At the LDA level, MgY in Pm-3m (on the lattice of MgLa) shows a calculated band gap of 0.00 eV.
At the HSE06 level, orthorhombic ordered AuIn0.25Ga0.25Al0.5S2 in #38 shows a calculated band gap of 1.17 eV.
At the LAK level, trigonal La3BiSe2 in #164 (P = 1 GPa) shows a calculated band gap of 0.00 eV.
At the r2SCAN level, rhombohedral ZnO in #160 shows a calculated band gap of 1.18 eV. In experiments on ZnO (phase not stated), the band gap is 3.37 eV (direct, bulk, approximate).
At the HSE06@PBE level, orthorhombic Li5PS4Cl2 in #38 (-1.5% axial strain in the [010] direction) shows a calculated band gap of 3.73 eV.
According to HSE06, NpAs2 in P4/nmm has a calculated band gap of 0.00 eV.
At the B1WC level, triclinic C31H16Br2N9 in #2 (P = 3 GPa) shows a calculated band gap of 0.47 eV.
According to HSE06, K2Li2TiSe4 in C222 has a calculated band gap of 2.80 eV.